Calculated properties

We ran transition-state theory on rev-vdW-DF2//r2SCAN+rVV10 on the etch step (*O)2GeF2 + HF(g) → (*O)GeF3 + *OH (HF breaking the Ge-O back bond; once the site has reacted with 1 HF; Ge in place of the reacting Si atom) on α-cristobalite SiO2(101) with 4.9 single silanols per nm² (1.63 nm² cell) (remark: r2SCAN+rVV10 missed its lab check on barriers) and found that its log10(r/s⁻¹) for barrier crossing per vacant site from the gas at 1 Torr and 25 °C is -1.5, its log10(r/s⁻¹) for barrier crossing per vacant site from the gas at 1 Torr and 250 °C is 0.0, its log10(r/s⁻¹) for barrier crossing per vacant site from the gas at 1 Torr and 600 °C is 0.8, its log₁₀ of the surface reaction rate constant k (s⁻¹) from the adsorbed state at 25 °C is -0.9, its log₁₀ of the surface reaction rate constant k (s⁻¹) from the adsorbed state at 250 °C is 4.7 and its log₁₀ of the surface reaction rate constant k (s⁻¹) from the adsorbed state at 600 °C is 7.7.

We ran transition-state theory on r2SCAN+rVV10 on the etch step Cl2(g) → Cl (on a further Si) + Cl (on a further Si), with the surface's Si-Si and Si-Si parted (the first reaction of Cl2 near the Si-Si back bond of (*Si)SiCl3; once the site has reacted with 2 HCl) on Si(111) whose top-layer Si atoms each carry one H (simulation cell with a 1.15 nm² cross-section parallel to the surface) (remark: this method missed its lab check on barriers; another bond may react more easily) and found that its log10(rate/s⁻¹) per free site, from the gas at 1 Torr and 25 °C is -5.3, its log10(rate/s⁻¹) per free site, from the gas at 1 Torr and 250 °C is -1.6, its log10(rate/s⁻¹) per free site, from the gas at 1 Torr and 600 °C is 0.5, its log10 k (k in s⁻¹) at 25 °C, starting from the adsorbed state is 0.4, its log10 k (k in s⁻¹) at 250 °C, starting from the adsorbed state is 5.5 and its log10 k (k in s⁻¹) at 600 °C, starting from the adsorbed state is 8.3.

When the reaction Ge2H6(g) → Ge2H5* + H* (dissociative adsorption; Ge2H5 goes to the Ge atom and H to the Si atom) at the two atoms of one dimer (bare Si and bare Ge) on 2×1-reconstructed clean Si(001) (cell cross-section 2.36 nm² parallel to the surface) is calculated with transition-state theory on rev-vdW-DF2//r2SCAN+rVV10 (remark: r2SCAN+rVV10 missed its lab check on barriers; a barrierless path may exist), the log10(rate/s⁻¹) per free site from the gas at 1 Torr, 400 °C is 3.0, the log10(rate/s⁻¹) per free site from the gas at 1 Torr, 600 °C is 2.7, the log10(rate/s⁻¹) per free site from the gas at 1 Torr, 800 °C is 2.5, the log10(rate/s⁻¹) per free site from the gas at 1 Torr, 1000 °C is 2.5, the log10 k (s⁻¹) for barrier crossing from the adsorbed state, 400 °C is 9.2 and the log10 k (s⁻¹) for barrier crossing from the adsorbed state, 600 °C is 9.9.